r²SCAN run on V3Cr2 (I4/mmm, #139) finished: reflectance at 450 nm = 56 %, reflectance at 550 nm = 57 %, reflectance at 633 nm = 57 %, reflectance at 650 nm = 57 %
r²SCAN+rVV10 run on Rb2SeI4 (I4/mmm, #139) finished: m_e* (DOS) = 2.7 m_0, effective DOS N_c (T = 300 K) = 1.1e+20 cm^-3, energy offset of the second conduction band from the first = 0.93 eV, effective mass of holes = 4.7 m_0, hole DOS mass m_dh = 7.4 m_0, effective density of states in the valence band at room temperature = 5.1e+20 cm^-3